DFT results

Q: What does DFT (r2SCAN) give for Sc3MgPt2 [P4/mmm]?
A: The interband ε2 (3 eV) is 5.1 and the interband ε2 (5 eV) is 12.

Q: What does DFT (r2SCAN) give for LaScZn4 [P6/mmm]?
A: The interband ε2 (3 eV) is 7.4 and the interband ε2 (5 eV) is 8.6.

Task: estimate the DFT (r2SCAN) result for Zr4CuAl [I422].
Answer: interband ε2 (3 eV) 13 and interband ε2 (5 eV) 7.6

Q: What does DFT (r2SCAN) give for Ta2CrCo3 [No. 166]?
A: The interband ε2 (3 eV) is 20 and the interband ε2 (5 eV) is 11.